formula & space group & system & theory & remark & substitutional energy [eV] \\
\hline
MoSn$_{3}$S$_{8}$ & #166 & Sb incorporated on the Sn sublattice ($\mathrm{Sb_{Sn}}$), 1 in 6 & TPSS & doubtful: it includes the strain energy of another functional's geometry & 0.35 \\
ZrSnTe4 & P-3m1 & In substituting for Sn, 1 in 4 & LDA & doubtful: it includes the strain energy of another functional's geometry & -0.11 \\
CuAu-ordered InGaSb$_{2}$ & - & Cd incorporated on the Ga sublattice ($\mathrm{Cd_{Ga}}$), 1 in 8 & PBE & - & 0.34 \\
GaAl3N4 & P-42m & Pb substituting for Ga, under -3% of biaxial strain in the (001) plane, 1 in 4 & PET-OMat-S (machine-learned potential) & - & 4.53 \\
niobium carbide (NbC) & #139 & N incorporated on the C sublattice ($\mathrm{N_{C}}$), under +1.6% of biaxial strain in the (001) plane, 1 in 16 & PET-OMAD-S (machine-learned potential) & - & -1.37 \\
In2AlGaSb3As & P1 & Hg substituting for In (next to 1 As and 3 Sb), 1 in 8 & LDA & doubtful: it includes the strain energy of another functional's geometry & 0.75 \\
CaIn2O4 & I41/amd & Sc substituting for Ca, 1 in 4 & PBE & doubtful: it includes the strain energy of another functional's geometry & -0.50 \\
CdHgBr$_{4}$ & #115 & Li incorporated on the Cd sublattice ($\mathrm{Li_{Cd}}$), under +2% of biaxial strain in the (001) plane, 1 in 4 & MACE-MPA-0+D3(BJ) (machine-learned potential) & - & -0.27 \\
Na2CdPb & F-43m & Ga substituting for Cd, 1 in 8 & r²SCAN & - & 0.58 \\
Au$_{5}$Sb & #155 & Si incorporated on the Sb sublattice ($\mathrm{Si_{Sb}}$), 1 in 4 & PET-MAD-S 1.6 (machine-learned potential) & - & 0.05 \\
C15 ZrV2 & Fd-3m & Hf substituting for Zr, 1 in 8 & SevenNet-l3i5 (machine-learned potential) & - & -0.09 \\
CdHgZnS$_{3}$ & #156 & Mn incorporated on the Zn sublattice ($\mathrm{Mn_{Zn}}$), under +2% of biaxial strain in the (0001) plane (on the ordered crystal's own axes), 1 in 4 & PET-OMat-S (machine-learned potential) & - & 0.30 \\
Sn$_{3}$SiO$_{8}$ & #65 & F incorporated on the O sublattice ($\mathrm{F_{O}}$) (next to 1 Si and 2 Sn), 1 in 16 & PBEsol & - & 0.31 \\
zinc blende SiGe & - & Sb incorporated on the Si sublattice ($\mathrm{Sb_{Si}}$), 1 in 16 & LDA & - & 0.88 \\
Ge2SSe3 & P3m1 & P substituting for Se (site 1 of 3), 1 in 12 & PET-OMat-S (machine-learned potential) & doubtful: it includes the strain energy of another functional's geometry & 1.24 \\
InAlSb$_{2}$ & #160 & Hg incorporated on the In sublattice ($\mathrm{Hg_{In}}$), 1 in 7 & r²SCAN & doubtful: it includes the strain energy of another functional's geometry & 1.01 \\
Mg2ZnO3 & P-3m1 & Au substituting for Zn, 1 in 4 & rSCAN & doubtful: it includes the strain energy of another functional's geometry & 5.13 \\
MgCu$_{2}$ & #227 & Ag incorporated on the Cu sublattice ($\mathrm{Ag_{Cu}}$), 1 in 16 & PBE & - & 0.24 \\
BiSbSe$_{2}$Br$_{2}$ & #11 & S incorporated on the Se sublattice ($\mathrm{S_{Se}}$) (next to 3 Sb), 1 in 8 & vdW-DF & - & -0.19 \\
CuFe2O4 & I41/amd & Na substituting for Cu, 1 in 4 & PW91 & doubtful: it includes the strain energy of another functional's geometry & -1.76 \\
L12 PdCu$_{3}$ & - & Pt incorporated on the Pd sublattice ($\mathrm{Pt_{Pd}}$), 1 in 8 & PET-MAD-S 1.6 (machine-learned potential) & - & -0.18 \\
VZn3 & Pm-3m & Al substituting for Zn, 1 in 24 & PBE & - & -0.54 \\
Ru$_{2}$PS$_{2}$Br & #4 & Te incorporated on the Br sublattice ($\mathrm{Te_{Br}}$), 1 in 4 & PET-OMat-S (machine-learned potential) & - & -0.08 \\
SnSi4C5 & R3m & Al substituting for Si (site 4 of 4), 1 in 16 & PBEsol & doubtful & 1.09 \\
Ge$_{4}$Si & #119 & Bi incorporated on the Si sublattice ($\mathrm{Bi_{Si}}$), 1 in 6 & r2SCAN+rVV10 & doubtful: it includes the strain energy of another functional's geometry & 1.47 \\
LiPtF$_{6}$ & #148 & Sb incorporated on the Pt sublattice ($\mathrm{Sb_{Pt}}$), 1 in 4 & SevenNet-l3i5 (machine-learned potential) & - & -6.76 \\
InAl5N6 & P31m & Sn substituting for Al (site 1 of 2), 1 in 15 & PBE+D3(BJ) & doubtful: it includes the strain energy of another functional's geometry & 4.99 \\
LaAgZnAs2 & P3m1 & Pb substituting for Ag, 1 in 6 & BLYP+D3 & doubtful: it includes the strain energy of another functional's geometry & 1.91 \\
B3P2As & Imm2 & Te substituting for As, 1 in 5 & SCAN & doubtful: it includes the strain energy of another functional's geometry & 2.76 \\
NaZrAl$_{4}$ & #6 & Zn incorporated on the Al sublattice ($\mathrm{Zn_{Al}}$) (site 1 of 4), 1 in 16 & PBEsol & - & 0.21 \\
AlBNP & #156 & Sn incorporated on the Al sublattice ($\mathrm{Sn_{Al}}$), 1 in 9 & PBE+D3(BJ) & - & 2.49 \\
GeSi2N4 & Pm & In substituting for Si (site 4 of 4), 1 in 8 & PBE & - & 5.33 \\